- 2H-WSe2 (space group P63/mmc), Ge on W's site: DD-RSH-CAM nearest-neighbor Ge-Se distance (charge state +1) 2.54 Å, Ge off-site displacement, q = +1 0.06 Å, nearest-neighbor Ge-Se distance (charge state 0) 2.54 Å, Ge off-site displacement, q = 0 0.06 Å, nearest-neighbor Ge-Se distance (charge state -1) 2.45 Å, Ge off-site displacement, q = -1 0.62 Å
- monoclinic As2Se3 (space group P21/c), Ge on As's site, on the 4e site with 3 Se neighbours at a mean 2.42 Å: DD-RSH-CAM nearest-neighbor Ge-Se distance (charge state +1) 2.35 Å, Ge off-site displacement, q = +1 0.53 Å, nearest-neighbor Ge-Se distance (charge state -1) 2.51 Å, Ge off-site displacement, q = -1 0.15 Å